Calculated properties

[HSE06 (relaxed in HSE06)] N on O's site in amorphous InGaZnO4, at an O site originally bonded to Ga at 1.91 Å, In at 2.14 Å, In at 2.26 Å, In at 2.33 Å (remark: a learned potential made the glass; not checked against measurements, and a related check on crystals missed; one site in one model): (+1/0) level's depth below the conduction band minimum = 1.39 eV, (0/−1) level's depth below the conduction band minimum = 0.95 eV, (+1/−1) level relative to the valence band maximum = 1.35 eV, (+1/0) level relative to the valence band maximum = 1.13 eV, (0/−1) level relative to the valence band maximum = 1.57 eV